Calculated properties

OF₂ in Pnma, at a pressure of 8 GPa | rev-vdW-DF2 (remark: doubtful) | hole conductivity effective mass (directional harmonic mean) 3.339 m_0
Zn₃P₂O₈ in Cmce | PBEsol | hole conductivity effective mass (directional harmonic mean) 2.455 m_0
MgAl₂Se₄ in Aem2 | PBEsol | hole conductivity effective mass (directional harmonic mean) 1.013 m_0 | ΔE relative to the I-4 configuration 17.98 meV atom⁻¹
MgCd₂Te₃ in C2 | r2SCAN | hole conductivity effective mass (directional harmonic mean) 0.424 m_0
CsCl-type CsBr in Pm-3m, -2.4% biaxial strain in the (110) plane, other dimensions held | EV93 (remark: doubtful) | hole conductivity effective mass (directional harmonic mean) 1.418 m_0
BeMg3Te4 in P-4m2 | PBEsol | hole conductivity effective mass (directional harmonic mean) 0.395 m_0
Pb₄GeSe₃Te₂ in R-3m, in the unit cell of Pb₄SnSe₃Te₂ | r2SCAN+rVV10 (remark: doubtful) | hole conductivity effective mass (directional harmonic mean) 0.122 m_0
NaAu₃ZrTe₄ in P-42m, -3.6% (100) biaxial strain, out-of-plane dimension fixed | PBEsol (remark: doubtful) | hole conductivity effective mass (directional harmonic mean) 0.504 m_0
Ag3AuZn2O8 in P-1 | r2SCAN | hole conductivity effective mass (directional harmonic mean) 2.558 m_0
C₃H₅NS₂ in P-1, at a pressure of 3 GPa | rVV10 | hole conductivity effective mass (directional harmonic mean) 1.027 m_0
SrZn2O3 in Immm | LDA | hole conductivity effective mass (directional harmonic mean) 1.005 m_0
InB₂N₃ in P6₃/m | r2SCAN+rVV10 (remark: doubtful) | hole conductivity effective mass (directional harmonic mean) 1.641 m_0